compound	space group	theory	computed minimum direct band gap [eV]
C₁₈H₁₂N₂O₄	P1̄, No. 2	r²SCAN+rVV10	3.48